Simulation summary

[PET-MAD-S 1.6 (machine-learned potential)] La2AsSe (P4/mmm): Voigt–Reuss–Hill shear modulus = 37.92 GPa, polycrystalline Young's modulus (Hill) = 95.44 GPa, elastic constant C11 = 111.7 GPa, elastic constant C12 = 64.34 GPa, elastic constant C13 = 18.56 GPa, elastic constant C33 = 166.4 GPa
[rVV10] MgTeMoO6 (P21212, No. 18), 2D slab, thickness of 2 layers: CBM depth below vacuum = 5.15 eV
[mBEEF] Ca3Zn2As4 (C2/m, No. 12): electronic density of states near the Fermi level (within about 0.4 eV) = 0.101 states/eV per atom
[PET-MAD-S 1.6 (machine-learned potential)] ZrHgS2 (R-3m, No. 166): K_0 = 17 GPa